Calculated properties

According to HISS, neutral Ag_Ni in Mg2NiAg (space group P4/mmm, #123) (simulation box of 32 atoms) has a density of states within about 0.4 eV of the Fermi level of 0.300 states/eV per atom.
According to vdW-DF3-opt2, Ba6In2O (space group P21/c) has a density of states within about 0.4 eV of the Fermi level of 0.977 states/eV per atom.
At the DFT (PBEsol) level, Zr substituting for Sc in ScNi2P2 (space group P-3m1) (1 in 6) shows a density of states within about 0.4 eV of the Fermi level of 0.686 states/eV per atom.
At the vdW-DF-cx level, Al substituting for Si in TiTa2Si2 (space group P4/mbm) (1 in 12) shows a density of states within about 0.4 eV of the Fermi level of 0.326 states/eV per atom.
At the DFT (PBEsol) level, neutral Al_i in Ti2Al5 (space group I4/mmm, #139) (simulation box of 35 atoms) shows a density of states within about 0.4 eV of the Fermi level of 0.641 states/eV per atom.
At the r2SCAN+SOC level, Sn7GeSi6 (space group R3m, #160) shows a density of states within about 0.4 eV of the Fermi level of 0.134 states/eV per atom.
At the DFT (PBEsol) level, Ta2Ni5 (space group Ibam) shows a density of states within about 0.4 eV of the Fermi level of 0.840 states/eV per atom.
At the vdW-DF-C09 level, Cu2Ag3 (space group C2/m) (remark: doubtful: the k-mesh, or the interpolation on it, may be too coarse) shows a density of states within about 0.4 eV of the Fermi level of 0.279 states/eV per atom.